[r2SCAN+rVV10] amorphous Si2N2O surface with 1.7 NH2/nm², 3.4 OH/nm² and 3.4 NH/nm², etch step (*N)(*O)2SiF + HF(g) + NH3(g) → (*N)(*O)SiF2 + *OH + NH3(g) (HF breaking the Si-O back bond, with NH3 as the proton's relay), reacting Si (pre-reaction bonds Si–F 1.59, Si–O 1.62/1.62, Si–N 1.70 Å), 1.62 Å bond broken, 1.18 nm² slab cell (remark: one patch of a glass that a learned potential made; one site of one small amorphous model; the saddle covers only a later part of the step; the surface is metastable, as it has a lower form): calculated band gap of the thin slab at the transition state, including surface states = 4.52 eV
[DD-PBE0 on HSE06 geometries] monoclinic HfO2 (space group P21/c), Nb on Hf's site, charge 0, spin 1/2, about C1 symmetry, nucleus: O with 1 Nb at 2.00 Å and 2 Hf at 2.07 to 2.13 Å, 2.0 Å from the atom with the most spin: ¹⁷O A_iso = 4.05 MHz, A_dip(¹⁷O) (A∥ = A_iso + 2A_dip) = -3.66 MHz, Voronoi spin population of the atom = 0.027 electrons
[r²SCAN] interstitial B near the interface of HfO2/SiO2 on Si(001) (model 2), 0.0 Å into the amorphous SiO2 from interface 3, the second interface of SiO2 with HfO2, bonded to 2 O at charge +3, bonded to 2 Hf + 1 O at charge -1, Fermi level at the VBM of Si, against α-rhombohedral B (remark: one site in one model; includes a wider rearrangement of the stack; the defect moves or rebonds away from this site; not converged with the cell's size; its depth differs with its charge; not checked against measurements): defect formation energy in charge state +1 = 0.40 eV
[r²SCAN] non-crystalline In–Ga–Zn oxide with [In]:[Ga]:[Zn] = 2:1:2, Zn atom (bonded to 4 O; 2.44 Å from the defect) at interstitial H (charge +1; as a hydroxyl; nearest metals Ga at 2.4 Å, Zn at 2.4 Å, Ga at 2.9 Å, Zn at 3.0 Å and In at 3.3 Å) (remark: such values missed their lab check; a learned potential made the glass): QCC C_Q for Zn-67 = -18.0 MHz, asymmetry parameter η of the electric field gradient tensor = 0.60